{"formula": "MoZnF6", "sg": "C2/m", "case": "two-dimensional crystal, 1L nanosheet", "xc": "DFT-HSE06", "electron affinity [eV]": 5.5}
{"formula": "TiTa3Co8", "sg": "P-4m2", "xc": "DFT-r2SCAN", "unit cell dimension a [Å]": 4.763, "lattice constant c [Å]": 6.726}
{"formula": "Zn3Cd2Mg3O8", "sg": "P3m1", "case": "neutral Zn on the Mg site (site 3 of 3), 48-atom host supercell", "xc": "DFT-HSE06", "calculated widest gap in the density of states around E_F [eV]": 2.131, "calculated HOMO-LUMO gap [eV]": 2.131}
{"formula": "ordered In0.8Al0.2N (100)", "sg": "I-4m2", "case": "slab thickness = 3.4 Å", "xc": "HSE12", "remark": "doubtful: it includes the strain energy of another functional's geometry", "surface energy σ [J/m^2]": 0.9}
{"formula": "Ni4CoFeS8", "sg": "I-4m2", "case": "neutral Co on the Ni site, 28-atom host supercell", "xc": "DFT-PBEsol", "near-Fermi-level density of states (DOS, window half-width ≈ 0.4 eV) [states/eV per atom]": 0.515}
{"formula": "Co4Fe3Ge2 (0001)", "sg": "P-3m1", "case": "slab thickness = 14.8 Å", "xc": "DFT-PBEsol", "near-Fermi-level density of states (DOS, window half-width ≈ 0.2 eV) [states/eV per atom]": 0.540, "spin polarization near the Fermi level [%]": -31.78, "maximum local spin moment [μ_B]": 2.954}
{"formula": "Cd4BeSe2S3", "sg": "C2", "xc": "mTASK", "conduction-band effective mass [m_0]": 0.22}
{"formula": "Zn3Zr2 (100)", "sg": "P4/mbm", "case": "slab thickness = 12.9 Å", "xc": "DFT-PBEsol", "surface energy σ [J/m^2]": 1.9}